DFT results

ordered W0.75Mo0.25Si2 in P2/m, #10 by PBEsol -> density of states within about 0.4 eV of the Fermi level 0.123 states/eV per atom
WMoSi4 in Pmmn, (010) surface, 11.8 Å film by PBE -> work function 4.47 eV